First-principles data

According to DFT (PBEsol), diffusion of the interstitial H along the (103)[010] symmetric tilt grain boundary in C11b WSi2 (remark: not checked against measurements) has a point-defect segregation energy from bulk WSi2 (negative if exothermic) of -0.15 eV.